First-principles data

Formula; Space group; System; Functional; Density of electronic states g(E) within roughly 0.2 eV on either side of the Fermi level [states/eV per atom]
ZrTa2NbN4; P4mm; (110) surface, 8.8 Å film; r²SCAN; 0.356